Simulation summary

Calculations on monoclinic Ga₂Si₂O₇ (P2₁/c) with DD-RSH-CAM with spin-orbit coupling yield a theoretical excess of the least direct gap over the band gap by DD-RSH-CAM of 0.03 eV.

Calculations on the (011̄2) facet of ilmenite-type zinc metatitanate (R3̄) with HSE06, as a correction to r²SCAN+rVV10 yield an ionisation energy by HSE06 of 7.65 eV and an electron affinity by HSE06 of 2.90 eV.